Computed values

M-ytterbium tantalate by HSE06 hybrid DFT → theoretical least direct gap 4.61 eV